{"compound": "free-standing (001) slab of monoclinic (P21/c) ZrO2 with 6 cation layers", "system": "adsorbate-free (1 × 2) surface unit cell", "method": "r2SCAN on r2SCAN+rVV10 geometries", "remark": "not checked against measurements", "specific surface energy (mean of both faces) [J m⁻²]": 1.51, "energy above the bulk monoclinic (P21/c) polymorph [meV per cation]": 420.8, "size of the vacuum-level shift from one face to the other [eV]": 0.00}